Relaxed structures from a DFT study of Rh(acac)(cod) adsorbed on Rh(211) precovered with 1.1 acac per nm²

They can include metastable forms and reference structures, such as a clean host or a free molecule. Learned potentials proposed many of the starting structures, and made any amorphous part.

A slab (C23H33O6Rh121), relaxed in rev-vdW-DF2 with the first 60 atoms held:
183
Lattice="13.4753 0 0 -2.6951 13.2031 0 0 0 35" pbc="T T F"
Rh 6.738 0 6
Rh -0.27 1.32 6
Rh 6.199 2.641 6
Rh -0.808 3.961 6
Rh 5.66 5.281 6
Rh -1.347 6.601 6
Rh 5.121 7.922 6
Rh -1.887 9.242 6
Rh 4.582 10.562 6
Rh -2.426 11.883 6
Rh 2.156 0.44 6.778
Rh 8.624 1.76 6.778
Rh 1.617 3.081 6.778
Rh 8.085 4.401 6.778
Rh 1.078 5.721 6.778
Rh 7.546 7.042 6.778
Rh 0.539 8.362 6.778
Rh 7.007 9.682 6.778
Rh 0 11.002 6.778
Rh 6.468 12.323 6.778
Rh 11.05 0.88 7.556
Rh 4.043 2.2 7.556
Rh 10.511 3.521 7.556
Rh 3.504 4.841 7.556
Rh 9.972 6.161 7.556
Rh 2.965 7.482 7.556
Rh 9.433 8.802 7.556
Rh 2.426 10.122 7.556
Rh 8.894 11.443 7.556
Rh 1.887 12.763 7.556
Rh 0 0 8.334
Rh 6.468 1.32 8.334
Rh -0.539 2.641 8.334
Rh 5.929 3.961 8.334
Rh -1.078 5.281 8.334
Rh 5.39 6.601 8.334
Rh -1.617 7.922 8.334
Rh 4.851 9.242 8.334
Rh -2.156 10.562 8.334
Rh 4.312 11.883 8.334
Rh 8.894 0.44 9.112
Rh 1.887 1.76 9.112
Rh 8.355 3.081 9.112
Rh 1.347 4.401 9.112
Rh 7.816 5.721 9.112
Rh 0.808 7.042 9.112
Rh 7.277 8.362 9.112
Rh 0.27 9.682 9.112
Rh 6.738 11.002 9.112
Rh -0.269 12.323 9.112
Rh 4.312 0.88 9.89
Rh 10.78 2.2 9.89
Rh 3.773 3.521 9.89
Rh 10.241 4.841 9.89
Rh 3.234 6.161 9.89
Rh 9.702 7.482 9.89
Rh 2.695 8.802 9.89
Rh 9.163 10.122 9.89
Rh 2.156 11.443 9.89
Rh 8.624 12.763 9.89
Rh 12.109 6.596 10.649
Rh 4.023 13.197 10.649
Rh 13.183 1.313 10.654
Rh 6.17 2.64 10.654
Rh 12.649 3.955 10.655
Rh 5.638 5.277 10.652
Rh 5.098 7.915 10.654
Rh 11.561 9.242 10.654
Rh 4.564 10.556 10.655
Rh 11.029 11.879 10.652
Rh 2.128 0.432 11.392
Rh 8.59 1.757 11.397
Rh 1.594 3.069 11.399
Rh 8.059 4.392 11.397
Rh 1.059 5.719 11.388
Rh 7.518 7.033 11.392
Rh 0.505 8.359 11.397
Rh 6.984 9.67 11.399
Rh -0.026 10.994 11.397
Rh 6.449 12.321 11.388
Rh 11.048 0.912 12.214
Rh 4.05 2.173 12.212
Rh 10.515 3.522 12.21
Rh 3.503 4.845 12.182
Rh 9.975 6.154 12.183
Rh 2.963 7.515 12.215
Rh 9.44 8.774 12.211
Rh 2.43 10.124 12.21
Rh 8.893 11.446 12.182
Rh 1.89 12.756 12.184
Rh -0.001 0.012 13.036
Rh 6.462 1.312 13.018
Rh -0.525 2.648 13.027
Rh 5.932 3.969 13.039
Rh -1.061 5.286 13.017
Rh 5.389 6.614 13.035
Rh 11.853 7.914 13.018
Rh 4.866 9.25 13.026
Rh -2.153 10.57 13.039
Rh 4.33 11.888 13.016
Rh 8.891 0.436 13.691
Rh 1.899 1.757 13.703
Rh 8.307 3.054 13.684
Rh 1.338 4.401 13.69
Rh 7.772 5.732 13.681
Rh 0.806 7.039 13.691
Rh 7.291 8.358 13.703
Rh 0.221 9.657 13.682
Rh 6.729 11.003 13.69
Rh -0.312 12.333 13.682
Rh 3.72 3.534 14.415
Rh 10.157 4.842 14.439
Rh 3.186 6.132 14.418
Rh 9.11 10.135 14.415
Rh 2.076 11.447 14.441
Rh 8.576 12.732 14.417
Rh 4.286 0.868 14.498
Rh 10.747 2.186 14.479
Rh 9.679 7.469 14.499
Rh 2.663 8.787 14.482
H -0.618 5.931 16.084
H 4.775 12.568 16.058
O 5.019 0.4 16.321
O 10.424 6.986 16.313
C 10.746 5.693 16.373
C 2.669 12.317 16.379
O 10.757 2.599 16.535
C 9.647 4.749 16.533
O 2.738 9.222 16.534
C 1.588 11.355 16.535
C 9.704 3.319 16.72
H 12.387 4.322 16.728
H 8.674 5.208 16.734
C 1.665 9.922 16.691
H 0.605 11.794 16.736
C 12.169 5.396 16.759
H -0.501 9.69 16.824
H 4.328 10.972 16.751
C 4.099 12.045 16.755
H 7.543 3.125 16.911
H 0.44 8.161 16.866
H 8.46 1.582 16.957
C 0.424 9.213 17.178
C 8.468 2.638 17.251
H -1.14 5.773 17.784
H 4.273 12.455 17.767
H 0.422 9.247 18.282
H 8.491 2.691 18.354
H 2.992 11.138 19.508
H 1.779 12.426 19.595
C 2.174 11.546 20.123
H 1.389 10.785 20.21
H 8.454 0.879 20.826
H 6.697 2.453 21.267
O 3.51 12.973 21.43
C 2.72 11.964 21.465
C 8.52 1.444 21.764
H 10.539 2.22 21.923
C 7.492 2.377 22.018
H 10.364 0.486 22.193
C 9.892 1.459 22.401
H 7.068 4.424 22.536
H 1.656 10.415 22.462
C 2.346 11.244 22.612
C 7.648 3.579 22.939
H 8.698 3.909 22.945
Rh 7.119 0.575 23.074
C 9.835 1.675 23.927
C 2.777 11.472 23.929
H 9.896 2.746 24.171
O 3.578 12.394 24.318
H 10.715 1.207 24.394
C 7.167 3.265 24.369
H 6.086 3.465 24.436
C 8.57 1.083 24.534
H 1.594 9.799 24.666
C 7.385 1.817 24.752
C 2.277 10.573 25.033
H 8.712 0.186 25.147
H 7.65 3.941 25.102
H 6.705 1.439 25.525
H 3.135 10.095 25.528
H 1.765 11.181 25.793

A slab (C23H33O6Rh121), relaxed in rev-vdW-DF2 with the first 60 atoms held:
183
Lattice="13.4753 0 0 -2.6951 13.2031 0 0 0 35" pbc="T T F"
Rh 6.738 0 6
Rh -0.27 1.32 6
Rh 6.199 2.641 6
Rh -0.808 3.961 6
Rh 5.66 5.281 6
Rh -1.347 6.601 6
Rh 5.121 7.922 6
Rh -1.887 9.242 6
Rh 4.582 10.562 6
Rh -2.426 11.883 6
Rh 2.156 0.44 6.778
Rh 8.624 1.76 6.778
Rh 1.617 3.081 6.778
Rh 8.085 4.401 6.778
Rh 1.078 5.721 6.778
Rh 7.546 7.042 6.778
Rh 0.539 8.362 6.778
Rh 7.007 9.682 6.778
Rh 0 11.002 6.778
Rh 6.468 12.323 6.778
Rh 11.05 0.88 7.556
Rh 4.043 2.2 7.556
Rh 10.511 3.521 7.556
Rh 3.504 4.841 7.556
Rh 9.972 6.161 7.556
Rh 2.965 7.482 7.556
Rh 9.433 8.802 7.556
Rh 2.426 10.122 7.556
Rh 8.894 11.443 7.556
Rh 1.887 12.763 7.556
Rh 0 0 8.334
Rh 6.468 1.32 8.334
Rh -0.539 2.641 8.334
Rh 5.929 3.961 8.334
Rh -1.078 5.281 8.334
Rh 5.39 6.601 8.334
Rh -1.617 7.922 8.334
Rh 4.851 9.242 8.334
Rh -2.156 10.562 8.334
Rh 4.312 11.883 8.334
Rh 8.894 0.44 9.112
Rh 1.887 1.76 9.112
Rh 8.355 3.081 9.112
Rh 1.347 4.401 9.112
Rh 7.816 5.721 9.112
Rh 0.808 7.042 9.112
Rh 7.277 8.362 9.112
Rh 0.27 9.682 9.112
Rh 6.738 11.002 9.112
Rh -0.269 12.323 9.112
Rh 4.312 0.88 9.89
Rh 10.78 2.2 9.89
Rh 3.773 3.521 9.89
Rh 10.241 4.841 9.89
Rh 3.234 6.161 9.89
Rh 9.702 7.482 9.89
Rh 2.695 8.802 9.89
Rh 9.163 10.122 9.89
Rh 2.156 11.443 9.89
Rh 8.624 12.763 9.89
Rh 12.109 6.596 10.648
Rh 4.024 13.198 10.648
Rh 13.183 1.313 10.654
Rh 6.17 2.64 10.654
Rh 12.649 3.955 10.655
Rh 5.638 5.278 10.652
Rh 5.098 7.915 10.654
Rh 11.561 9.242 10.653
Rh 4.564 10.556 10.655
Rh 11.029 11.879 10.652
Rh 2.127 0.432 11.392
Rh 8.59 1.757 11.397
Rh 1.594 3.069 11.399
Rh 8.06 4.392 11.397
Rh 1.059 5.719 11.388
Rh 7.518 7.034 11.392
Rh 0.505 8.358 11.397
Rh 6.984 9.671 11.4
Rh -0.026 10.993 11.397
Rh 6.45 12.321 11.388
Rh 11.048 0.913 12.214
Rh 4.05 2.173 12.212
Rh 10.515 3.523 12.212
Rh 3.504 4.845 12.183
Rh 9.975 6.154 12.184
Rh 2.963 7.514 12.213
Rh 9.441 8.775 12.211
Rh 2.431 10.124 12.21
Rh 8.894 11.446 12.182
Rh 1.89 12.756 12.183
Rh -0.001 0.013 13.036
Rh 6.462 1.312 13.018
Rh -0.524 2.649 13.025
Rh 5.933 3.969 13.04
Rh -1.06 5.287 13.016
Rh 5.39 6.614 13.035
Rh 11.853 7.914 13.017
Rh 4.865 9.25 13.027
Rh -2.153 10.57 13.039
Rh 4.33 11.889 13.016
Rh 8.892 0.437 13.691
Rh 1.9 1.757 13.703
Rh 8.306 3.055 13.682
Rh 1.338 4.401 13.69
Rh 7.773 5.732 13.682
Rh 0.807 7.038 13.69
Rh 7.29 8.359 13.703
Rh 0.221 9.656 13.682
Rh 6.727 11.002 13.69
Rh -0.313 12.333 13.681
Rh 3.72 3.534 14.416
Rh 10.16 4.845 14.443
Rh 3.185 6.132 14.417
Rh 9.109 10.136 14.415
Rh 2.073 11.447 14.439
Rh 8.575 12.733 14.417
Rh 4.287 0.868 14.499
Rh 10.749 2.184 14.48
Rh 9.681 7.472 14.5
Rh 2.662 8.787 14.48
H -0.599 5.978 16.059
H 4.774 12.559 16.082
O 5.033 0.397 16.315
O 10.443 7.005 16.313
C 10.772 5.714 16.368
C 2.666 12.308 16.375
O 10.795 2.617 16.536
C 9.678 4.767 16.541
O 2.695 9.214 16.531
C 1.572 11.359 16.533
C 9.73 3.334 16.689
H 12.431 4.351 16.674
H 8.703 5.222 16.745
C 12.202 5.421 16.732
C 1.632 9.927 16.694
H 4.314 10.943 16.718
H 0.595 11.811 16.732
H 7.563 3.134 16.814
H -0.533 9.697 16.789
C 4.091 12.016 16.755
H 8.481 1.591 16.876
H 0.407 8.172 16.915
C 8.48 2.646 17.175
C 0.383 9.235 17.183
H -1.093 5.775 17.764
H 4.258 12.386 17.783
H 12.307 1.42 18.284
H 8.475 2.694 18.279
H 0.353 9.318 18.284
H 11.389 3.384 19.007
H 0.393 1.141 19.114
C 12.774 1.146 19.237
H 10.227 5.332 19.373
H 12.48 0.123 19.514
C 11.668 3.249 20.051
C 12.408 2.091 20.352
C 10.468 5.421 20.439
H 11.04 6.348 20.602
C 11.263 4.245 20.952
H 9.537 5.514 21.016
O 12.83 1.747 21.514
O 11.505 4.276 22.213
Rh 12.569 2.847 23.216
H 1.325 1.45 23.349
H 12.743 0.261 23.649
C 0.673 1.794 24.159
H -0.642 5.269 24.197
C 12.932 1.099 24.33
H 1.629 4.617 24.496
C -0.46 4.298 24.672
H 10.903 4.032 24.892
H 2.441 2.52 25.148
C 11.879 3.573 25.088
C 0.949 4.095 25.187
H 11.106 0.684 25.33
C 1.349 2.607 25.254
C 12.093 1.098 25.59
H 1.105 2.182 26.239
C 11.906 2.511 26.178
H 1.08 4.581 26.173
H 12.524 0.413 26.346
H 10.963 2.547 26.746
H 12.703 2.741 26.901
